tetragonal N3 Nb4 (I4/mmm), cadmium-for-niobium substitution (CdNb), the lowest of the inequivalent sites / DFT (r2SCAN) (remark: not checked against measurements) / solution energy (against bulk Cd and bulk Nb) 3.25 eV
vacuum-separated ZrO2 (100) slab containing 6 cation planes and constructed from the non-centrosymmetric orthorhombic structure (space group Pca2_1), polar axis c, bare / one-shot HSE06 on r2SCAN+rVV10 orbitals and geometries (remark: not checked against measurements; it may have no barrier to the lower form; only metastable) / surface energy (mean of both faces) 1.37 J/m² / energy relative to the bulk monoclinic (P21/c) phase 429.8 meV per cation
adsorbate-free Rh(111) surface, ordered monolayer of the thiol C11H24OS (R-SH → RS* + ½ H2, R = 11-hydroxyundecyl), 4.6 molecules per nm², 2 per cell / optB88-vdW on rev-vdW-DF2 geometries (remark: this kind of calculation missed its lab check; such changes were mostly too negative; noisy by about 0.05 eV) / change in work function on coating -2.29 eV
a-Al2O3 (7.2 OH/nm²), C atom (bonded to N and 2 C; one of 2 alike) of intact adsorbed benzotriazole, coverage 0.90 per nm² / PBEsol ΔSCF on r2SCAN+rVV10 geometries (remark: not checked against measurements; one small patch, and a learned potential made the glass; the surface is metastable, as it has a lower form) / core-level C 1s binding-energy shift (relative to C bonded to N and 2 C in gaseous benzotriazole, a mean over 2 such atoms) -0.22 eV
amorphous In-Ga-O with In:Ga = 2:1, H atom (of a hydroxyl; nearest O at 1.006 and 1.57 Å; its O has In at 2.09 Å (which has 7 O), In at 2.19 Å (6 O), In at 2.36 Å (6 O)) at interstitial H (charge +1; as a hydroxyl; nearest metals In at 2.3 Å, In at 2.5 Å, In at 2.8 Å, In at 2.8 Å and In at 2.8 Å) / HSE06 on r2SCAN geometries (remark: such values missed their lab check, which had only other elements; a learned potential made the glass) / quadrupole coupling C_Q of ²H 0.175 MHz / field-gradient asymmetry η 0.05
AlF3 (bulk) (R-3c), etch reaction AlF3(s) + 2 H2O(g) → AlF(OH)2(g) + 2 HF(g) / HSE06-D3(BJ)//r2SCAN+rVV10 (remark: only r2SCAN+rVV10 has a lab check's verdict) / overall reaction energy per atom removed 4.03 eV
the reaction Ni(EtCp)2* → Ni(EtCp)* + (EtCp)* on Al-terminated Ni2Al3(10-11) / harmonic transition-state theory on r2SCAN+rVV10//rev-vdW-DF2 (remark: the same calculation in rev-vdW-DF2 missed its lab check on barriers; may include the slab's own magnetism; DFT didn't follow the whole path; the saddle is mainly another motion than the bond's breaking) / log10 of the forward rate constant in s⁻¹ (200 °C) 6.6 / log10 of the forward rate constant in s⁻¹ (300 °C) 7.8 / log10 of the forward rate constant in s⁻¹ (400 °C) 8.7 / log10 of the backward rate constant in s⁻¹ (300 °C, per site at unit coverages) -22.1 / log10 of the reaction probability per collision from the gas (300 °C) 0.0
β-silicon nitride (P63/m), silicon on the nitrogen site paired with a magnesium-for-silicon substitution (SiN–MgSi), in its lowest form at each charge / DFT (r2SCAN) (remark: the supercell may bias an open shell's anisotropy; not checked against measurements) / lowest principal value of the elastic dipole (positive if it expands the crystal) (charge 0) -1.9 eV / middle principal value of the elastic dipole (positive if it expands the crystal) (charge 0) 12.4 eV / highest principal value of the elastic dipole (positive if it expands the crystal) (charge 0) 22.4 eV